Computed values

| Formula | Space group | Functional | Remark | Result | experiment |
|---|---|---|---|---|---|
| Mn4As2HBr | P-4m2 | r²SCAN | - | largest atomic moment 4.15 μB; magnetisation 0.00 T; lead of parallel spins over the best other order -187 meV per magnetic atom | - |
| YZn2MoO6 | P1, #1 | r²SCAN | - | largest atomic moment 0.82 μB; magnetisation 0.02 T; size of the spin polarisation at Fermi level 55 %; lead of parallel spins over the best other order -13 meV per magnetic atom | - |
| CaTi2O4 | I41/a, #88 | r2SCAN+U | - | largest atomic moment 0.68 μB; magnetisation 0.00 T; lead of parallel spins over the best other order -19 meV per magnetic atom | - |
| Ti7Mn2Cu3O2 | Imma, #74 | r²SCAN | - | largest atomic moment 3.07 μB; magnetisation 0.00 T; size of the spin polarisation at Fermi level 0.00 %; lead of parallel spins over the best other order -117.6 meV per magnetic atom | - |
| La3TiO6 | Cmc21, #36 | r2SCAN+U | the magnetic order is undecided | largest atomic moment 0.62 μB; magnetisation 0.07 T; lead of parallel spins over the best other order 0.0 meV per magnetic atom | - |
| Mn6ZnGeN2 | Pmmn, #59 | r²SCAN | - | largest atomic moment 3.25 μB; magnetisation 0.00 T; size of the spin polarisation at Fermi level 0.00 %; lead of parallel spins over the best other order -112 meV per magnetic atom | - |
| Cr2Al | P-3m1 | r2SCAN+rVV10 | - | largest atomic moment 2.46 μB; magnetisation 0.00 T; size of the spin polarisation at Fermi level 0.00 %; lead of parallel spins over the best other order -286 meV per magnetic atom | Cr2Al (β, I4/mmm): ordered moment = 0.92 μB (for Cr, low-temperature limit) |
| Cu2Mn2WTe6 | P-421m, #113 | r2SCAN+rVV10 | - | largest atomic moment 4.07 μB; magnetisation 0.00 T; lead of parallel spins over the best other order -471 meV per magnetic atom | - |
| YW4B | Cm, #8 | r²SCAN | the magnetic order is undecided | largest atomic moment 0.20 μB; magnetisation 0.00 T; size of the spin polarisation at Fermi level 0.00 %; lead of parallel spins over the best other order -2 meV per magnetic atom | - |
| Ir2WTe6 | Cm, #8 | r2SCAN+rVV10 | the magnetic order is undecided | largest atomic moment 0.67 μB; magnetisation 0.00 T; size of the spin polarisation at Fermi level 0.00 %; lead of parallel spins over the best other order -1 meV per magnetic atom | - |
| Fe2Au5As3 | Fmmm, #69 | r2SCAN+rVV10 | - | largest atomic moment 2.98 μB; magnetisation 0.00 T; size of the spin polarisation at Fermi level 0.00 %; lead of parallel spins over the best other order -88 meV per magnetic atom | - |
| Mn4CoNi3As4 | P-43m | r²SCAN | - | largest atomic moment 3.67 μB; magnetisation 1.00 T; size of the spin polarisation at Fermi level 84 %; lead of parallel spins over the best other order 119 meV per magnetic atom | - |